Compound  Symmetry  Method  Field gradient Vzz at Br [10²¹ V/m²]  Asymmetry η of the gradient at Br  Quadrupole resonance frequency of ⁷⁹Br [MHz]  Quadrupole coupling of ⁷⁹Br [MHz]
GeBrF5  C2/c  r2SCAN+rVV10  179.40  0.01  669.57  1339.13
Se2Br2  Pbcn  r2SCAN+rVV10  70.83  0.04  264.4  528.7